Computed values

Q: What does HSE06 hybrid DFT give for B1 baria?
A: The computed electronic band gap is 3.33 eV.
In experiments on BaO (Fm-3m), the band gap is 4.2 eV (single crystal).

Task: estimate the r2SCAN+SOC result for tetragonal NbHf$_4$N$_4$ (I4/m).
Answer: enthalpy of formation -1.65 eV/atom

Q: What does r2SCAN meta-GGA give for monoclinic PbZrSr$_2$O$_6$ (C2/m)?
A: The mean bond length between the Pb site and its 6 nearest neighbours is 2.162 Å.

Task: estimate the rev-vdW-DF2 result for La4Se3 (R-3m).
Answer: enthalpy of formation -1.66 eV/atom